Relaxed structures from a DFT study of these cases:
- interstitial C in Al4Ca (I4/mmm)
- the rearranged defect that began as C on Ca's site in Al4Ca (I4/mmm)
- the rearranged defect that began as C on Al's site in Al4Ca (I4/mmm)
- off-center C on Al's site in Al4Ca (I4/mmm)

They can include metastable forms and reference structures, such as a clean host or a free molecule. Learned potentials proposed many of the starting structures, and made any amorphous part.

A periodic cell (Al143CCa36), relaxed in r2SCAN:
180
Lattice="-12.993 0 11.2034 0 12.993 11.2034 0 12.993 -11.2034" pbc="T T T"
Al -0.13 15.131 -8.559
Al -0.04 10.858 -8.474
Al -2.158 13.065 -8.536
Al -0.018 8.697 -6.911
Al -4.308 13.02 -6.937
Al -0.02 13.02 -6.932
Al -0.035 17.285 -6.938
Ca -2.161 10.87 -5.665
Ca -2.161 15.163 -5.683
Al -0.005 8.743 -4.351
Al -4.293 13.025 -4.372
Al -0.008 13.031 -4.372
Al 0 17.317 -4.367
Al -0.016 6.603 -2.793
Al -2.154 8.652 -2.786
Al -4.315 10.871 -2.814
Al -0.032 10.886 -2.806
Al -6.424 12.972 -2.796
Al -2.153 12.977 -2.804
Al -4.326 15.171 -2.808
Al -0.019 15.167 -2.802
Al -2.153 17.271 -2.811
Al -0.007 19.444 -2.789
Al -2.183 6.427 -1.286
Al -6.46 10.808 -1.253
Al -6.496 15.142 -1.268
Al -2.175 19.409 -1.253
Al -2.178 10.811 -1.246
Al -2.174 15.123 -1.244
Ca -4.365 4.342 0.02
Ca -8.623 8.623 0.04
Ca -4.318 8.639 0.014
Ca -0.029 8.64 0.034
Ca -8.641 12.987 0.021
Ca -4.329 12.989 0.04
Ca -0.026 12.981 0.05
Ca -4.337 17.308 0.022
Ca -0.01 17.302 0.048
Al -2.159 2.063 0.774
Al -2.147 23.887 1.097
Al -10.855 15.146 1.24
Al -6.487 6.502 1.288
Al -2.175 6.461 1.277
Al -10.799 10.809 1.294
Al -6.464 10.83 1.301
Al -2.172 10.827 1.312
Al -6.495 15.15 1.288
Al -2.166 15.14 1.32
Al -6.495 19.479 1.263
Al -2.174 19.499 1.286
Al -2.156 4.172 2.645
Al -4.184 2.147 2.654
Al -2.16 21.739 2.714
Al -4.272 23.848 2.721
Al -6.505 4.343 2.817
Al -8.654 6.501 2.814
Al -4.324 6.529 2.823
Al -0.011 6.503 2.804
Al -2.175 8.64 2.814
Al -10.815 8.651 2.81
Al -6.463 8.664 2.83
Al -8.637 10.839 2.82
Al -10.822 13 2.779
Al -6.456 12.997 2.839
Al -4.337 15.142 2.848
Al -8.686 15.167 2.781
Al -10.831 17.301 2.783
Al -6.493 17.322 2.805
Al -2.172 17.332 2.821
Al -8.661 19.487 2.794
Al -4.34 19.492 2.8
Al -0.002 19.494 2.802
Al -6.502 21.635 2.799
Al -4.315 10.873 2.873
Al -0.035 10.881 2.888
Al -2.165 12.979 2.888
Al -0.026 15.109 2.907
Al -8.672 4.345 4.349
Al -4.284 4.305 4.263
Al -8.645 8.67 4.337
Al -0.019 8.679 4.344
Al -8.655 13.018 4.325
Al -8.664 17.325 4.323
Al -4.339 17.336 4.348
Al -0.005 17.345 4.349
Al -8.665 21.648 4.327
Al -4.306 21.692 4.285
Al -4.304 8.698 4.38
Al -4.315 13.017 4.451
Al -0.072 12.976 4.55
Ca -6.481 2.188 5.56
Ca -10.828 6.531 5.596
Ca -6.473 6.503 5.608
Ca -2.155 6.497 5.579
Ca -10.83 10.854 5.556
Ca -6.5 10.859 5.609
Ca -10.838 15.173 5.557
Ca -6.495 15.185 5.648
Ca -10.824 19.474 5.568
Ca -6.48 19.51 5.581
Ca -2.175 19.53 5.599
Ca -6.472 23.838 5.551
Ca -2.163 15.249 5.68
Ca -2.127 10.947 6.083
Al -4.305 4.331 6.835
Al -4.297 21.708 6.85
Al -8.66 4.358 6.891
Al -8.657 8.692 6.882
Al -4.293 8.685 6.93
Al -8.703 13.029 6.873
Al -8.668 17.344 6.875
Al -4.303 17.373 6.902
Al -0.06 17.465 6.892
Al -8.616 21.656 6.867
Al -4.315 13.12 7.028
Al -0.016 13.097 7.209
Al -8.653 2.173 8.4
Al -10.849 4.33 8.392
Al -6.47 4.314 8.388
Al -8.671 6.524 8.411
Al -4.326 6.479 8.398
Al -2.081 8.543 8.44
Al -10.841 8.665 8.406
Al -6.503 8.664 8.415
Al -8.755 10.862 8.4
Al -4.562 10.884 8.412
Al -10.868 12.971 8.407
Al -6.577 12.996 8.427
Al -8.699 15.181 8.419
Al -10.842 17.278 8.404
Al -6.505 17.32 8.402
Al -8.665 19.498 8.409
Al -4.339 19.544 8.394
Al -10.756 21.573 8.411
Al -6.459 21.644 8.4
Al -8.578 23.831 8.381
C -1.134 12.104 8.52
Al -4.35 15.285 8.519
Al -0.081 15.418 8.477
Al -2.198 17.129 8.554
Al -2.198 13.744 8.831
Al -2.245 10.939 9.661
Al -10.857 2.119 9.885
Al -10.842 6.483 9.932
Al -6.499 6.478 9.922
Al -10.83 19.429 9.944
Al -6.504 19.475 9.936
Al -10.891 10.814 9.965
Al -6.643 10.813 9.963
Al -10.863 15.118 9.966
Al -6.543 15.168 9.96
Al -10.701 23.72 9.964
Ca -4.331 8.68 11.149
Ca -12.981 4.344 11.212
Ca -8.672 4.316 11.189
Ca -8.695 8.642 11.222
Ca -4.473 12.973 11.196
Ca -8.682 17.306 11.236
Ca -12.987 21.622 11.198
Ca -8.698 12.995 11.256
Al -10.834 6.491 12.483
Al -10.872 10.838 12.524
Al -6.521 10.808 12.501
Al -10.866 15.129 12.535
Al -6.496 15.174 12.507
Al -10.822 19.475 12.489
Al -10.845 8.653 14.022
Al -8.684 10.829 14.023
Al -6.515 12.994 14
Al -8.67 15.178 14.025
Al -10.836 17.321 14.03
Al -10.93 12.982 14.112
Al -8.685 13.007 15.528
Ca -10.797 10.83 16.839
Ca -10.854 15.181 16.902
Al -12.93 8.626 18.087
Al -8.559 13.016 18.062
Al -10.646 12.885 19.615
Al -12.779 10.687 19.654
Ca -12.942 12.894 22.184

A periodic cell (Al143CCa36), relaxed in r2SCAN:
180
Lattice="-12.993 0 11.2034 0 12.993 11.2034 0 12.993 -11.2034" pbc="T T T"
Al -0.135 10.839 -8.532
Al -2.163 12.914 -8.498
Al -0.048 15.143 -8.47
Al -0.025 8.706 -6.924
Al -4.323 12.971 -6.928
Al -0.021 17.292 -6.905
Ca -2.156 10.834 -5.672
Ca -2.155 15.115 -5.657
Al -4.31 12.971 -4.362
Al -0.036 6.514 -2.806
Al -2.162 8.684 -2.809
Al -4.339 10.824 -2.803
Al -0.028 10.816 -2.802
Al -6.473 12.993 -2.804
Al -2.153 13.002 -2.809
Al -4.356 15.127 -2.808
Al -0.056 15.111 -2.811
Al -2.146 17.352 -2.782
Al -0.001 19.404 -2.795
Al -2.198 6.514 -1.271
Al -2.188 10.843 -1.255
Al -6.513 15.155 -1.252
Al -2.206 15.182 -1.26
Al -2.183 19.61 -1.315
Al -6.476 10.852 -1.228
Ca -0.06 4.284 -0.086
Ca -8.637 8.673 0.039
Ca -4.335 8.658 0.03
Ca -0.022 8.662 0.016
Ca -8.667 13.008 0.015
Ca -4.319 13.004 0.029
Ca -0.04 12.993 0.032
Ca -4.331 17.35 0.008
Ca -0.033 17.355 0.018
Ca -12.85 12.993 0.102
Al -2.165 23.912 0.817
Al -2.167 2.058 1.088
Al -6.495 6.493 1.281
Al -2.174 6.456 1.277
Al -10.817 10.81 1.314
Al -2.18 10.819 1.307
Al -6.45 10.871 1.344
Al -6.455 15.125 1.317
Al -10.818 15.175 1.261
Al -2.17 15.174 1.299
Al -6.507 19.489 1.27
Al -2.181 19.534 1.251
Al -4.287 2.14 2.73
Al -2.159 4.22 2.712
Al -2.162 21.795 2.668
Al -4.208 23.84 2.659
Al -6.502 4.335 2.815
Al -8.657 6.497 2.816
Al -4.333 6.497 2.81
Al -0.005 6.479 2.795
Al -2.161 8.627 2.812
Al -10.807 8.654 2.823
Al -6.47 8.66 2.819
Al -8.641 10.836 2.831
Al -0.012 10.837 2.845
Al -10.77 13.003 2.804
Al -2.185 12.999 2.836
Al -8.649 15.152 2.802
Al -10.832 17.321 2.795
Al -6.486 17.324 2.8
Al -2.159 17.369 2.797
Al -8.674 19.493 2.794
Al -4.333 19.501 2.789
Al -0.017 19.516 2.783
Al -6.499 21.66 2.789
Al -4.292 10.909 2.923
Al -6.354 13.008 2.943
Al -4.294 15.092 2.89
Al -0.016 15.137 2.856
Al -8.664 4.331 4.346
Al -4.302 4.298 4.294
Al -8.632 8.663 4.342
Al -12.984 12.971 4.27
Al -8.657 17.323 4.32
Al -4.326 17.336 4.325
Al -8.665 21.657 4.328
Al -4.297 21.698 4.269
Al -4.32 8.656 4.359
Al -8.606 13.001 4.352
Al -0.053 12.978 4.434
Al -4.184 13.022 4.622
Ca -6.491 2.145 5.58
Ca -10.809 6.516 5.595
Ca -6.467 6.483 5.612
Ca -2.162 6.461 5.61
Ca -2.139 10.684 5.583
Ca -10.792 10.829 5.581
Ca -10.808 15.132 5.576
Ca -6.454 15.171 5.621
Ca -2.071 15.264 5.623
Ca -10.825 19.467 5.591
Ca -6.487 19.506 5.578
Ca -2.157 19.513 5.57
Ca -6.495 23.819 5.568
Ca -6.445 10.821 5.659
Al -12.987 8.665 6.845
Al -12.972 12.958 6.839
Al -4.317 21.675 6.837
Al -8.627 4.307 6.891
Al -4.289 4.288 6.857
Al -8.638 8.647 6.884
Al -0.038 8.557 6.905
Al -4.256 8.655 6.929
Al -8.562 12.99 6.911
Al -12.988 17.257 6.855
Al -8.658 17.319 6.866
Al -4.312 17.374 6.876
Al -8.643 21.643 6.876
Al -0.172 12.856 7.032
Al -3.624 13.182 7.295
C -1.7 13.761 8.01
Al -6.297 13.041 8.327
Al -0.092 15.155 8.318
Al -8.689 2.14 8.419
Al -6.456 4.327 8.405
Al -10.797 4.36 8.405
Al -8.683 6.484 8.406
Al -4.354 6.459 8.393
Al -10.823 8.691 8.395
Al -6.476 8.673 8.403
Al -8.689 10.815 8.414
Al -4.313 10.847 8.42
Al -10.811 13.013 8.386
Al -8.781 15.168 8.398
Al -10.832 17.323 8.405
Al -2.149 17.344 8.428
Al -6.522 17.352 8.415
Al -8.677 19.482 8.403
Al -4.355 19.53 8.399
Al -10.81 21.654 8.403
Al -6.47 21.684 8.41
Al -8.63 23.794 8.421
Al -4.618 15.314 8.46
Al -2.138 8.977 8.579
Al -2.038 11.999 9.21
Al -2.324 14.878 9.64
Al -10.913 2.175 9.896
Al -10.86 6.526 9.923
Al -6.522 6.506 9.927
Al -10.863 10.856 9.938
Al -6.502 10.876 9.901
Al -10.919 15.165 9.949
Al -10.833 19.502 9.938
Al -6.515 19.509 9.938
Al -6.693 15.157 9.962
Al -10.767 23.82 9.968
Ca -8.664 4.333 11.209
Ca -8.677 8.674 11.199
Ca -4.365 8.672 11.179
Ca -8.71 12.981 11.211
Ca -4.476 13.021 11.225
Ca -8.709 17.34 11.238
Ca -4.343 17.288 11.179
Ca -12.966 21.64 11.23
Al -10.842 6.486 12.466
Al -10.851 10.829 12.496
Al -6.498 10.822 12.467
Al -10.864 15.138 12.504
Al -6.54 15.171 12.502
Al -10.824 19.49 12.487
Al -10.83 8.646 14.003
Al -8.665 10.826 14.002
Al -6.527 12.982 14.001
Al -8.694 15.153 14.031
Al -10.82 17.321 14.009
Al -10.889 12.981 14.059
Al -12.979 8.632 15.546
Al -8.689 12.979 15.545
Al -12.976 17.363 15.523
Ca -10.861 10.807 16.845
Ca -10.841 15.143 16.841
Al -8.66 12.965 18.093
Al -12.957 17.335 18.08
Al -10.848 12.984 19.591
Al -12.894 10.65 19.665

A periodic cell (Al143CCa36), relaxed in r2SCAN:
180
Lattice="-12.993 0 11.2034 0 12.993 11.2034 0 12.993 -11.2034" pbc="T T T"
Al -0.054 10.862 -8.49
Al -2.152 12.992 -8.49
Al -0.045 15.143 -8.475
Al -0.011 8.706 -6.922
Al -4.312 12.994 -6.921
Al 0.001 13 -6.914
Al -0.002 17.292 -6.903
Ca -2.153 10.854 -5.652
Ca -2.162 15.157 -5.642
Al -4.295 13.002 -4.357
Al -0.034 6.589 -2.798
Al -2.143 8.703 -2.806
Al -4.34 10.846 -2.799
Al -0.058 10.86 -2.796
Al -6.444 12.98 -2.79
Al -2.149 12.981 -2.798
Al -0.043 15.142 -2.787
Al -4.343 15.153 -2.794
Al -2.145 17.251 -2.806
Al -0.011 19.405 -2.779
Al -2.202 6.538 -1.272
Al -2.189 19.387 -1.257
Al -6.49 10.828 -1.234
Al -2.203 10.835 -1.23
Al -6.497 15.133 -1.233
Al -2.198 15.12 -1.229
Ca -0.031 4.335 -0.007
Ca -8.647 8.659 0.033
Ca -4.346 8.673 0.045
Ca -0.027 8.665 0.045
Ca -8.663 12.983 0.023
Ca -8.668 17.301 -0.006
Ca -4.354 17.308 0.042
Ca -0.003 21.624 -0.034
Ca -4.336 12.989 0.082
Ca -0.043 12.988 0.063
Ca -0.018 17.3 0.051
Al -2.149 23.893 1.051
Al -2.19 2.149 1.151
Al -10.864 15.131 1.221
Al -6.497 6.498 1.279
Al -2.191 6.49 1.277
Al -10.844 10.847 1.257
Al -2.193 10.847 1.331
Al -6.458 10.863 1.337
Al -6.47 15.112 1.339
Al -2.193 15.135 1.336
Al -6.511 19.499 1.253
Al -2.18 19.512 1.277
Al -2.154 21.758 2.693
Al -4.281 23.847 2.694
Al -4.315 2.171 2.753
Al -6.494 4.328 2.797
Al -2.169 4.291 2.762
Al -8.659 6.496 2.808
Al -4.34 6.521 2.82
Al -0.011 6.472 2.782
Al -10.819 8.679 2.783
Al -6.474 8.666 2.819
Al -2.172 8.657 2.823
Al -8.669 10.839 2.797
Al -10.805 13.002 2.788
Al -8.695 15.151 2.779
Al -10.83 17.29 2.772
Al -6.509 17.333 2.785
Al -2.166 17.343 2.806
Al -8.667 19.482 2.788
Al -4.351 19.497 2.78
Al -0.002 19.512 2.783
Al -6.494 21.664 2.775
Al -0.031 10.867 2.872
Al -2.238 12.985 2.935
Al -4.312 15.012 2.948
Al -0.028 15.1 2.881
Al -4.304 10.958 2.958
Al -6.338 12.984 2.957
Al -8.651 4.33 4.338
Al -4.322 4.329 4.314
Al -8.657 8.668 4.322
Al -8.626 13.003 4.325
Al -8.667 17.314 4.314
Al -4.346 17.323 4.298
Al -8.648 21.65 4.316
Al -4.301 21.694 4.27
Al -4.318 8.689 4.362
Al -0.067 12.974 4.505
Al -4.229 12.987 4.828
Ca -2.167 19.526 5.549
Ca -6.48 2.171 5.58
Ca -10.807 6.53 5.583
Ca -6.481 6.506 5.616
Ca -2.159 6.475 5.581
Ca -6.509 10.816 5.593
Ca -10.805 10.856 5.568
Ca -10.805 15.146 5.588
Ca -6.508 15.192 5.582
Ca -2.145 15.301 5.61
Ca -10.789 19.45 5.561
Ca -6.479 19.509 5.569
Ca -6.475 23.83 5.553
Ca -2.067 10.776 5.825
Al -12.979 8.725 6.841
Al -12.977 13.005 6.848
Al -4.34 17.37 6.846
Al -4.291 21.69 6.839
Al -8.643 4.333 6.883
Al -4.314 4.33 6.87
Al -8.648 8.677 6.873
Al -4.284 8.691 6.92
Al -8.593 13.01 6.887
Al -12.973 17.287 6.855
Al -8.647 17.331 6.869
Al -8.601 21.657 6.862
Al -0.112 13.072 7.145
Al -2.915 13.026 7.974
Al -4.59 10.909 8.328
C -1.276 11.961 8.286
Al -6.303 13.025 8.252
Al -4.458 15.177 8.286
Al -8.645 2.16 8.407
Al -10.829 4.338 8.39
Al -6.479 4.305 8.417
Al -8.689 6.506 8.395
Al -4.339 6.488 8.405
Al -2.057 8.48 8.394
Al -10.831 8.675 8.399
Al -6.495 8.684 8.413
Al -8.769 10.844 8.394
Al -10.818 12.982 8.388
Al -8.717 15.167 8.411
Al -0.057 15.39 8.393
Al -10.816 17.286 8.405
Al -6.492 17.333 8.403
Al -2.169 17.405 8.378
Al -8.671 19.492 8.397
Al -4.354 19.527 8.386
Al -10.745 21.584 8.394
Al -6.45 21.67 8.401
Al -8.616 23.828 8.391
Al -2.27 10.844 9.596
Al -2.293 15.143 9.777
Al -10.851 2.127 9.875
Al -10.858 6.492 9.923
Al -6.524 6.495 9.914
Al -6.638 10.887 9.913
Al -6.546 15.131 9.903
Al -10.829 19.443 9.938
Al -6.516 19.495 9.93
Al -10.791 23.758 9.921
Al -10.908 10.833 9.953
Al -10.881 15.125 9.956
Ca -0.12 12.955 10.721
Ca -4.354 8.688 11.106
Ca -4.421 12.991 11.125
Ca -8.697 8.663 11.209
Ca -8.703 13.002 11.206
Ca -8.683 17.308 11.224
Ca -4.358 17.323 11.157
Al -10.836 6.48 12.468
Al -10.862 10.846 12.512
Al -6.518 10.832 12.456
Al -10.864 15.134 12.52
Al -6.509 15.166 12.458
Al -10.821 19.493 12.479
Al -10.816 8.65 13.995
Al -8.666 10.83 14.003
Al -6.505 12.999 13.984
Al -8.664 15.167 14.005
Al -10.807 17.329 14.007
Al -10.912 12.987 14.091
Al -12.975 8.633 15.511
Al -8.672 13.001 15.519
Al -12.973 17.348 15.508
Ca -10.794 10.821 16.81
Ca -10.846 15.158 16.859
Al -12.892 8.536 18.045
Al -12.978 17.471 18.045
Al -8.582 13.003 18.059
Al -12.852 10.613 19.559
Al -10.708 12.909 19.569

A periodic cell (Al143CCa36), relaxed in r2SCAN:
180
Lattice="-12.993 0 11.2034 0 12.993 11.2034 0 12.993 -11.2034" pbc="T T T"
Al -0.131 15.103 -8.586
Al -2.165 13.057 -8.53
Al -0.056 17.281 -6.995
Al -4.306 12.997 -6.939
Al -0.025 12.997 -6.939
Ca -2.165 10.814 -5.651
Ca -2.165 15.145 -5.699
Al -4.304 13.01 -4.376
Al -0.027 13.01 -4.376
Al -0.036 17.299 -4.41
Al -0.012 6.501 -2.806
Al -2.165 8.716 -2.801
Al -4.322 10.859 -2.81
Al -0.009 10.859 -2.81
Al -6.457 12.997 -2.825
Al -2.165 12.997 -2.821
Al -4.339 15.164 -2.813
Al -2.165 17.271 -2.838
Al -0.013 19.448 -2.83
Al -6.492 10.858 -1.263
Al -2.165 10.862 -1.252
Al -2.165 15.14 -1.269
Al -6.548 15.155 -1.288
Al -2.165 19.395 -1.267
Al -2.165 6.605 -1.234
Ca -4.375 4.477 0.033
Ca -8.667 8.667 0.002
Ca -4.338 8.695 0.02
Ca -8.719 13.015 -0.017
Ca -4.339 13.017 0.014
Ca -4.344 17.287 0.015
Ca -4.348 21.592 0.024
Al -2.165 2.042 0.738
Al -10.869 15.155 1.203
Al -6.52 6.528 1.277
Al -2.165 6.521 1.311
Al -10.823 10.811 1.274
Al -6.485 10.871 1.295
Al -2.165 10.865 1.311
Al -6.513 15.156 1.281
Al -2.165 15.159 1.291
Al -2.165 19.443 1.291
Al -6.489 19.454 1.284
Al -2.165 23.76 1.294
Al -4.2 2.11 2.618
Al -2.165 4.16 2.557
Al -6.5 4.318 2.761
Al -8.67 6.5 2.81
Al -4.346 6.535 2.8
Al -10.822 8.643 2.803
Al -6.502 8.693 2.807
Al -2.165 8.693 2.828
Al -12.987 10.786 2.8
Al -8.661 10.828 2.804
Al -10.835 13.005 2.765
Al -8.709 15.157 2.776
Al -4.337 15.164 2.828
Al -10.824 17.311 2.761
Al -6.467 17.304 2.84
Al -4.326 19.43 2.835
Al -0.005 19.43 2.835
Al -8.654 19.493 2.81
Al -6.502 21.636 2.803
Al -2.165 21.606 2.824
Al -4.337 23.779 2.8
Al -4.328 10.904 2.86
Al -0.003 10.904 2.86
Al -6.455 13.018 2.858
Al -2.165 13.024 2.865
Al -2.165 17.299 2.863
Al -4.275 4.288 4.208
Al -8.65 4.327 4.317
Al -12.985 8.625 4.335
Al -8.66 8.667 4.337
Al -4.341 8.697 4.337
Al -8.672 12.997 4.32
Al -8.674 17.32 4.317
Al -4.338 21.618 4.335
Al -8.664 21.66 4.337
Al -4.323 17.294 4.432
Al -0.008 17.294 4.432
Al -4.305 13.05 4.455
Al -0.026 13.05 4.455
Ca -6.473 2.162 5.549
Ca -10.851 15.155 5.549
Ca -10.822 6.484 5.615
Ca -6.48 6.493 5.575
Ca -2.165 6.519 5.552
Ca -10.839 10.83 5.585
Ca -6.479 10.871 5.648
Ca -6.56 15.169 5.61
Ca -10.844 19.486 5.575
Ca -6.502 19.477 5.615
Ca -6.485 23.823 5.585
Ca -2.165 10.849 5.658
Ca -2.165 15.181 5.667
Ca -2.165 19.456 5.666
Al -4.295 4.306 6.793
Al -8.613 4.321 6.868
Al -12.989 8.666 6.882
Al -8.659 8.671 6.881
Al -4.341 8.671 6.883
Al -8.704 13.013 6.873
Al -8.711 17.314 6.868
Al -8.665 21.664 6.881
Al -4.335 21.659 6.882
Al -4.335 17.153 7.03
Al -4.301 13.213 7.058
Al -0.03 13.213 7.058
Al -8.768 2.17 8.437
Al -6.444 4.314 8.367
Al -10.763 4.373 8.399
Al -8.651 6.496 8.397
Al -4.318 6.455 8.373
Al -2.165 8.535 8.38
Al -6.499 8.632 8.41
Al -10.823 8.692 8.409
Al -8.665 10.843 8.407
Al -4.307 10.85 8.397
Al -0.024 10.85 8.397
Al -10.867 12.997 8.378
Al -6.547 12.958 8.407
Al -12.985 15.164 8.391
Al -8.556 15.163 8.437
Al -10.88 17.307 8.367
Al -6.561 17.366 8.399
Al -8.673 19.489 8.397
Al -4.319 19.494 8.397
Al -10.825 21.625 8.41
Al -6.501 21.685 8.409
Al -8.659 23.836 8.407
Al -2.165 17.487 8.468
Al -2.165 12.836 8.601
Al -3.635 15.178 8.943
Al -0.696 15.178 8.943
Al -11.115 2.181 9.834
Al -6.209 15.174 9.834
Al -10.821 6.534 9.928
Al -6.487 6.457 9.928
Al -6.486 10.792 9.928
Al -10.832 10.858 9.941
Al -10.776 15.155 9.915
Al -10.837 19.449 9.928
Al -6.503 19.527 9.928
Al -10.838 23.785 9.928
Al -2.165 10.601 9.953
C -2.165 14.257 10.069
Ca -8.709 4.306 11.19
Ca -12.949 4.477 11.236
Ca -12.986 8.695 11.224
Ca -8.657 8.667 11.205
Ca -4.274 12.879 11.155
Ca -0.057 12.879 11.155
Ca -12.985 13.017 11.218
Ca -8.605 13.015 11.187
Ca -12.98 17.287 11.218
Ca -8.615 17.299 11.19
Ca -12.976 21.592 11.227
Al -6.455 15.155 12.406
Al -10.804 6.528 12.481
Al -6.501 10.811 12.478
Al -10.839 10.871 12.499
Al -10.811 15.156 12.484
Al -10.835 19.454 12.488
Al -12.977 6.535 14.004
Al -10.821 8.693 14.01
Al -8.663 10.828 14.008
Al -6.489 13.005 13.969
Al -12.987 15.164 14.032
Al -8.615 15.157 13.979
Al -10.857 17.304 14.043
Al -10.869 13.018 14.061
Al -12.983 8.697 15.541
Al -8.652 12.997 15.524
Ca -10.764 15.169 16.814
Ca -10.845 10.871 16.851
Al -12.983 8.671 18.086
Al -8.62 13.013 18.077
Al -12.989 17.153 18.233
Al -10.777 12.958 19.611

A periodic cell (Al143CCa36), relaxed in r2SCAN:
180
Lattice="-12.993 0 11.2034 0 12.993 11.2034 0 12.993 -11.2034" pbc="T T T"
Al -2.165 13.148 -8.617
Al -0.155 15.158 -8.617
Al -4.296 13.028 -6.982
Al -0.035 13.028 -6.982
Al -0.035 17.289 -6.982
Ca -2.165 10.829 -5.653
Ca -2.165 15.158 -5.736
Al -4.297 13.027 -4.407
Al -0.034 13.027 -4.407
Al -0.034 17.29 -4.407
Al -0.005 8.685 -4.316
Al -2.165 8.608 -2.777
Al -4.324 10.88 -2.835
Al -0.007 10.88 -2.835
Al -6.444 13 -2.835
Al -2.165 12.993 -2.829
Al -4.331 15.158 -2.829
Al 0 15.158 -2.829
Al -2.165 17.324 -2.829
Al -0.007 19.437 -2.835
Al -2.165 6.412 -1.258
Al -6.476 10.848 -1.273
Al -2.165 10.813 -1.286
Al -6.511 15.158 -1.286
Al -2.165 15.158 -1.286
Al -2.165 19.504 -1.286
Ca -8.662 8.662 0
Ca -4.32 8.652 0
Ca -0.011 8.652 0
Ca -8.672 13.004 0
Ca -4.321 13.003 -0.003
Ca -0.01 13.003 -0.003
Ca -4.321 17.314 -0.003
Ca -0.01 17.314 -0.003
Ca -0.011 21.665 0
Ca -4.431 4.431 0.054
Ca -12.893 12.893 0.054
Al -2.165 2.165 0.637
Al -6.53 6.53 1.286
Al -2.165 6.505 1.29
Al -10.794 10.794 1.286
Al -2.165 10.842 1.28
Al -6.469 10.855 1.285
Al -10.819 15.158 1.29
Al -6.482 15.158 1.28
Al -2.165 15.158 1.276
Al -6.469 19.462 1.285
Al -2.165 19.475 1.28
Al -2.165 23.812 1.29
Al -4.176 2.165 2.586
Al -2.165 4.176 2.586
Al -6.528 4.343 2.793
Al -8.689 6.498 2.815
Al -4.343 6.528 2.793
Al -10.826 8.635 2.815
Al -6.498 8.689 2.815
Al -2.165 8.678 2.814
Al -12.981 10.796 2.793
Al -8.635 10.826 2.815
Al -4.316 10.875 2.843
Al -0.015 10.875 2.843
Al -10.796 12.981 2.793
Al -6.449 13.008 2.843
Al -2.165 13.004 2.831
Al -8.646 15.158 2.814
Al -4.32 15.158 2.831
Al -0.011 15.158 2.831
Al -10.796 17.336 2.793
Al -6.449 17.309 2.843
Al -2.165 17.313 2.831
Al -4.316 19.442 2.843
Al -0.015 19.442 2.843
Al -8.635 19.491 2.815
Al -6.498 21.628 2.815
Al -2.165 21.639 2.814
Al -4.343 23.789 2.793
Al -4.296 4.296 4.221
Al -8.684 4.333 4.339
Al -12.991 8.64 4.339
Al -8.662 8.662 4.344
Al -4.333 8.684 4.339
Al -8.64 12.991 4.339
Al -8.64 17.326 4.339
Al -4.333 21.633 4.339
Al -8.662 21.655 4.344
Al -4.3 13.024 4.423
Al -0.031 13.024 4.423
Al -4.3 17.293 4.423
Al -0.031 17.293 4.423
Ca -6.495 2.165 5.55
Ca -2.165 6.495 5.55
Ca -10.829 15.158 5.55
Ca -10.849 6.475 5.649
Ca -6.485 6.485 5.581
Ca -10.839 10.839 5.581
Ca -6.475 10.849 5.649
Ca -2.165 15.158 5.631
Ca -10.839 19.477 5.581
Ca -6.475 19.468 5.649
Ca -6.485 23.832 5.581
Ca -2.165 10.821 5.656
Ca -6.503 15.158 5.656
Ca -2.165 19.496 5.656
Al -4.297 4.297 6.797
Al -8.639 4.326 6.888
Al -4.326 8.639 6.888
Al -0.005 8.639 6.888
Al -8.662 8.662 6.887
Al -8.685 12.998 6.888
Al -8.685 17.319 6.888
Al -8.662 21.655 6.887
Al -4.326 21.678 6.888
Al -4.257 13.067 7.018
Al -0.074 13.067 7.018
Al -4.257 17.25 7.018
Al -0.074 17.25 7.018
Al -8.716 2.165 8.426
Al -10.81 4.333 8.418
Al -6.444 4.324 8.369
Al -4.324 6.444 8.369
Al -12.991 6.514 8.418
Al -8.65 6.492 8.409
Al -6.492 8.65 8.409
Al -10.832 8.674 8.409
Al -2.165 8.716 8.426
Al -8.674 10.832 8.409
Al -4.333 10.81 8.418
Al -10.88 13 8.369
Al -6.514 12.991 8.418
Al -8.608 15.158 8.426
Al -10.88 17.317 8.369
Al -6.514 17.326 8.418
Al -8.674 19.485 8.409
Al -4.333 19.507 8.418
Al -10.832 21.643 8.409
Al -6.492 21.667 8.409
Al -8.65 23.825 8.409
Al -2.165 13.239 8.709
Al -4.085 15.158 8.709
Al -0.246 15.158 8.709
Al -2.165 17.078 8.709
C -2.165 15.158 9.742
Al -10.912 2.165 9.946
Al -10.81 6.514 9.937
Al -6.476 6.476 9.931
Al -10.848 10.848 9.931
Al -6.514 10.81 9.937
Al -2.165 10.912 9.946
Al -10.813 15.158 9.918
Al -6.412 15.158 9.946
Al -10.848 19.469 9.931
Al -6.514 19.507 9.937
Al -10.81 23.803 9.937
Ca -8.672 4.32 11.204
Ca -8.662 8.662 11.204
Ca -4.32 8.672 11.204
Ca -8.652 13.004 11.204
Ca -8.652 17.313 11.204
Ca -12.893 4.431 11.258
Ca -4.431 12.893 11.258
Al -10.794 6.53 12.489
Al -6.53 10.794 12.489
Al -10.855 10.855 12.489
Al -10.842 15.158 12.484
Al -6.505 15.158 12.493
Al -10.855 19.462 12.489
Al -12.981 6.528 13.996
Al -10.826 8.689 14.018
Al -8.689 10.826 14.018
Al -10.875 13.008 14.046
Al -6.528 12.981 13.996
Al -8.678 15.158 14.018
Al -10.875 17.309 14.046
Al -12.991 8.684 15.543
Al -8.684 12.991 15.543
Ca -10.849 10.849 16.852
Ca -10.821 15.158 16.86
Al -8.639 12.998 18.091
Al -12.991 10.81 19.622
Al -10.81 12.991 19.622
